Simulation summary

At the SCAN+rVV10 level, In substituting for Si (4-fold site) in Co3Si7 (Im-3m) (1 out of 28) (remark: doubtful: it includes the strain energy of another functional's geometry) shows a ΔE_sub of 0.93 eV.
At the r2SCAN+D3(BJ)-ATM level, the (11-20) surface plane of InGaF6 (R-3) (7.8 Å thick film) shows a γ_surf of 0.93 J/m2.
According to HISS, a freestanding sheet of YInI6 (C2) (N = 2 layers) has an EA of 4.44 eV.
According to r2SCAN+rVV10, Na2FeBr4 (Cmmm) has a ΔHf of -1.48 eV per atom.